Computed values

HSE06-D3(BJ)//r2SCAN+rVV10 predicts that the etch step F2(g) → F (on a further Si) + F (on a further Si and its neighbour Si), with the surface's Si-Si parted (the first reaction of F2 near the C-Si dimer bond of (*Si)2(*SiF)CF; C in place of the reacting Si atom) on dimerized Si(100)-(2×1) with one terminal Si-F bond per dimer atom (1.18 nm² slab model) (remark: its k-points omit Γ, so the gap may be too wide) has a calculated pre-reaction bandgap of the thin slab with surface states of 1.84 eV, a highest occupied level of the slab relative to the vacuum level before reaction of -7.14 eV, a lowest unoccupied orbital energy of the initial slab on the absolute vacuum scale of -5.30 eV, a calculated transition-state bandgap of the thin slab with surface states of 1.45 eV and a calculated electronic gap of the thin slab model with surface-bound products, counting surface states of 1.75 eV.
r2SCAN+rVV10 predicts that the etch step (*N)2(*NH)Si(CH3) + H2O(g) → (*N)2Si(CH3)(OH)···*NH2 (H2O adding across the Si-N back bond (to *NH)) on β-Si3N4(0001) (NH2: 6.0 nm⁻², NH: 6.0 nm⁻²) (1.50 nm² slab model) has a calculated pre-reaction bandgap of the thin slab with surface states of 3.74 eV, a calculated transition-state bandgap of the thin slab with surface states of 3.84 eV and a calculated electronic gap of the thin slab model with surface-bound products, counting surface states of 3.78 eV.
r2SCAN+rVV10 gives the etch step (*O)3Si(OH) + HF(g) + HF(g) → (*O)3SiF + HF(g) + H2O(g) (HF replacing OH, with a second HF as the proton's relay) on amorphous SiO2 surface bearing 1.4 free OH groups per square nanometer (four-coordinate Si site, Si-O = 1.62/1.64/1.64/1.66 Å in the initial state, 1.62 Å bond dissociates, 1.45 nm² periodic cell) (remark: one patch of a glass that a learned potential made; one site of one small amorphous model; other bonds change too; the surface is metastable, as it has a lower form) a calculated gap between the highest occupied and lowest unoccupied levels of the thin slab, surface states included, after the step and loss of any gaseous product of 5.83 eV.
HSE06-D3(BJ)//r2SCAN+rVV10 predicts that the etch step HBr(g) → Br (on 3 In) + H (on 1 O) (HBr splitting its H-Br bond, starting over In and O) on fluorinated (111) surface of bixbyite In2O3 bearing 3.4 bridging fluorine atoms per square nanometer (1.78 nm² slab model) has a calculated pre-reaction bandgap of the thin slab with surface states of 2.70 eV, a highest occupied level of the slab relative to the vacuum level before reaction of -7.98 eV, a lowest unoccupied orbital energy of the initial slab on the absolute vacuum scale of -5.27 eV and a calculated electronic gap of the thin slab model with surface-bound products, counting surface states of 2.70 eV.
HSE06-D3(BJ)//r2SCAN+rVV10 gives the reaction N-AlMe2* + N → N-AlMe(CH2)* + NH (hydrogen abstraction by a radical; following N-H* + AlMe3 → N-AlMe2* + CH4; the grafted Al is bonded to one N and one NH2 of the surface) on AlN(10-10) with NH2 and H coadsorbed on all surface Al and N sites, respectively (one per site) (lateral cell size 0.93 nm²) a calculated pre-reaction bandgap of the thin slab with surface states included of 4.93 eV, a highest occupied level of the slab relative to the vacuum level before the reaction of -6.18 eV, a position of the initial slab's lowest empty electronic state relative to E_vac of -1.25 eV, a calculated transition-state bandgap of the thin slab with surface states included of 3.34 eV, a calculated E_gap (thin slab, incl. surface states, after reaction, any gas product removed) of 3.61 eV and an E_HOMO (slab, vs. vacuum, after reaction, any gas product removed) of -5.82 eV.
HSE06-D3(BJ)//r2SCAN+rVV10 gives the etch step *AlCl + *O + HF(g) + H2O(g) → *AlCl-F + *O-H + H2O(g) (HF splitting its H-F bond over AlCl and O, with H2O as the proton's relay) on alpha-Al2O3 (0001) after chlorination, with 5.1 singly coordinated Cl and 5.1 bridging OH per nm² (1.37 nm² slab model) (remark: the saddle covers only a later part of the step) a calculated transition-state bandgap of the thin slab with surface states of 6.77 eV.
HSE06-D3(BJ)//r2SCAN+rVV10 gives the etch step *Mg + *OH + HBr(g) → *Mg-Br + H2O(g) (HBr turning OH into H2O) on hydroxylated MgO(111), with 13.1 bridging OH per nm² (0.91 nm² cell) a calculated pre-reaction bandgap of the thin slab with surface states of 3.80 eV, a highest occupied level of the slab relative to the vacuum level before reaction of -4.52 eV, a lowest unoccupied orbital energy of the initial slab on the absolute vacuum scale of -0.72 eV, a calculated gap between the highest occupied and lowest unoccupied levels of the thin slab, surface states included, after the step and loss of any gaseous product of 3.82 eV, a vacuum-aligned highest occupied level of the product slab, free of gaseous products of -5.93 eV and a bottom of the slab's unoccupied states relative to vacuum at the end of the step, with any evolved gas removed of -2.11 eV.
HSE06-D3(BJ)//r2SCAN+rVV10 predicts that the reaction H2O → OH* + H* (dissociative adsorption) on InGaZnO4 (amorphous, bare surface) (lateral cell size 1.16 nm²) (remark: one patch of a glass that a learned potential made) has a calculated pre-reaction bandgap of the thin slab with surface states included of 2.99 eV, a highest occupied level of the slab relative to the vacuum level before the reaction of -8.03 eV, a position of the initial slab's lowest empty electronic state relative to E_vac of -5.04 eV, a calculated transition-state bandgap of the thin slab with surface states included of 3.06 eV and a calculated E_gap (thin slab, incl. surface states, products adsorbed) of 2.96 eV.
HSE06-D3(BJ)//r2SCAN+rVV10 predicts that the etch step (*Si)2(*SiH)Ge(OH) + H2O(g) → (*Si)(*SiH)Ge(OH)2 + *SiH (H2O breaking the Ge-Si back bond) on dimerized Si0.5Ge0.5(100)-(2×1) with all dimer atoms singly capped by hydrogen (site: Ge, initial bonds: O 1.81 Å, Si 2.40 Å, Si 2.42 Å, Si 2.46 Å, bond broken: 2.42 Å, cell area: 1.22 nm²) (remark: its k-points omit Γ, so the gap may be too wide; one random arrangement of the alloy) has a calculated pre-reaction bandgap of the thin slab with surface states of 2.05 eV, a highest occupied level of the slab relative to the vacuum level before reaction of -5.31 eV, a lowest unoccupied orbital energy of the initial slab on the absolute vacuum scale of -3.26 eV, a calculated transition-state bandgap of the thin slab with surface states of 1.92 eV and a calculated electronic gap of the thin slab model with surface-bound products, counting surface states of 2.16 eV.
HSE06-D3(BJ)//r2SCAN+rVV10 gives the reaction O-H* + AlMe3 → O-AlMe2* + CH4 (first ligand exchange) on hydroxylated monoclinic HfO2(001), with 7.6 bridging OH per nm² (lateral cell size 1.06 nm²) a calculated pre-reaction bandgap of the thin slab with surface states included of 5.93 eV, a highest occupied level of the slab relative to the vacuum level before the reaction of -7.85 eV, a position of the initial slab's lowest empty electronic state relative to E_vac of -1.92 eV, a calculated E_gap (thin slab, incl. surface states, after reaction, any gas product removed) of 4.15 eV, an E_HOMO (slab, vs. vacuum, after reaction, any gas product removed) of -6.73 eV and a position of the reacted slab's lowest empty electronic state relative to E_vac after release of any product gas of -2.57 eV.
HSE06-D3(BJ)//r2SCAN+rVV10 predicts that the etch step *Ga + *OH + HF(g) → *Ga-F + H2O(g) (HF turning OH into H2O) on hydroxylated β-Ga2O3(010), with 5.8 terminal OH and 5.8 bridging OH per nm² (1.37 nm² slab model) has a calculated pre-reaction bandgap of the thin slab with surface states of 4.62 eV, a highest occupied level of the slab relative to the vacuum level before reaction of -7.80 eV, a lowest unoccupied orbital energy of the initial slab on the absolute vacuum scale of -3.17 eV, a calculated transition-state bandgap of the thin slab with surface states of 4.64 eV, a calculated gap between the highest occupied and lowest unoccupied levels of the thin slab, surface states included, after the step and loss of any gaseous product of 4.60 eV and a vacuum-aligned highest occupied level of the product slab, free of gaseous products of -8.15 eV.
r2SCAN+rVV10 gives the etch step (*Ge)3GeH + H2O(g) + NH3(g) → (*Ge)3Ge(OH) + H2(g) + NH3(g) (H2O replacing H, with NH3 as the proton's relay) on H-Ge(111) surface with each top Ge atom singly terminated (1.25 nm² slab model) (remark: its k-points omit Γ, so the gap may be too wide) a calculated pre-reaction bandgap of the thin slab with surface states of 1.49 eV, a calculated transition-state bandgap of the thin slab with surface states of 1.49 eV and a calculated gap between the highest occupied and lowest unoccupied levels of the thin slab, surface states included, after the step and loss of any gaseous product of 1.48 eV.